First-principles data

PET-OMAD-S (machine-learned potential) gives gamma-MoC (P-6m2) (+1.5% biaxial strain in the (0001) plane) an E(ε) − E(0) of 8.896 meV per atom and a half-trace of the in-plane stress tensor (compression negative) of 9.174 GPa.
r²SCAN predicts that TiNi2Pt (P4/mmm) (-1.5% biaxial strain in the (001) plane) has a relative change in the (001) interplanar spacing of 1.483 %.
r²SCAN gives CdSnSSe (Pmm2) (4 GPa) a calculated energy band gap of 0.00 eV.
WC gives Ta$_5$Ni (C2/m) an electronic DOS in a window of about ±0.2 eV centered on the Fermi energy of 0.898 states/eV per atom.
MACE-MPA-0 (machine-learned potential) gives Mg$_6$Se$_5$S (P$\bar{6}$2m) a bulk modulus K of 62 GPa.
optB88-vdW predicts that potassium hexaiodotellurate(IV) (K$_2$TeI$_6$) (R$\bar{3}$) has a V/N of 43.5 Å³ per atom.
r²SCAN gives CaMnO2 (P4/mmm) (spins up-down-up-down) an electronic DOS in a window of about ±0.4 eV centered on the Fermi energy of 0.172 states/eV per atom, a largest on-site spin moment of 3.486 Bohr magnetons and an energy relative to the ferromagnetically initialized state of 6.745 meV per Mn atom.
vdW-DF3-opt1 predicts that Se$_2$Cl (C2/m) has a calculated energy band gap of 0.50 eV.
GW (G0W0 from r2SCAN) predicts that K$_2$ZrTiO$_6$ (Cm) (uniaxial [100] strain of +1.6%) has a calculated energy band gap of 4.35 eV.
LAK gives RuCuC5N6O (I4mm) (remark: doubtful) an effective mass of electrons of 5.22 m₀.
r²SCAN predicts that dysprosium pyrosilicate (Dy$_2$Si$_2$O$_7$) (C2/m) has a calculated energy band gap of 1.36 eV.
HSE gives Ag3HfBr7 (Cm) a calculated E$_g$^dir of 3.644 eV.
GGA-PBEsol predicts that Sr$_4$Ag$_3$Ga (Pmm2) (keeping the Sr$_4$Zn$_3$Ga lattice) has an electronic DOS in a window of about ±0.2 eV centered on the Fermi energy of 0.739 states/eV per atom, a G$_{Hill}$ of 9.50 GPa, a Hill Young's modulus E$_H$ of 26.04 GPa, a Poisson's ratio ν$_H$ in the Hill approximation of 0.371, a v$_L$ (polycrystal) of 3.002 km/s and a polycrystalline transverse sound velocity of 1.358 km/s.
GGA-PBEsol gives NbCr$_3$CN$_3$ (P3m1) a V/N of 8.7 Å³ per atom.
MVS predicts that wolframite-type ferrous tungstate (+2.25% (001) biaxial strain, out-of-plane dimension fixed) has a net magnetization of 0.67 Bohr magnetons per atom.
DFT-LDA gives Ga$_2$Al$_2$N$_3$P (R3m) (-0.5% biaxial strain parallel to (0001)) an electronic DOS in a window of about ±0.2 eV centered on the Fermi energy of 0.099 states/eV per atom.
HSE gives Zr$_2$CoPtSi$_2$ (C2/m) a bulk modulus K of 195 GPa.
DFT-LDA predicts that Cs3Tl2GaO6 (C2/m) has a calculated energy band gap of 1.19 eV.
GGA-PBEsol predicts that Ti2GaAl3 (R-3m) has an E$_f$ of -0.35 eV atom⁻¹.
r²SCAN predicts that titanium triselenide (TiSe$_3$) (Cmcm) (remark: doubtful: it includes the strain energy of another functional's geometry) has an E$_f$ of -0.94 eV atom⁻¹.
r²SCAN predicts that Ru3CuAl6 (P3m1) has a V/N of 15.3 Å³ per atom.
HSE gives YTaN$_2$O (P4mm) (10 GPa) an elastic tensor component C$_{13}$ of 145.0 GPa, an elastic tensor component C$_{33}$ of 238.0 GPa, an elastic tensor component C$_{44}$ of 42.71 GPa, a Poisson's ratio ν$_H$ in the Hill approximation of 0.340, a v$_L$ (polycrystal) of 5.989 km/s and a polycrystalline transverse sound velocity of 2.948 km/s.
PET-OMat-S (machine-learned potential) gives Hf3IrAu2Al3 (P-62m) (at 12 GPa) a V/N of 16.8 Å³ per atom.
PBEsol+SOC gives Nb$_3$TiGe$_2$Sn$_2$ (P3m1) an electronic DOS in a window of about ±0.2 eV centered on the Fermi energy of 0.508 states/eV per atom.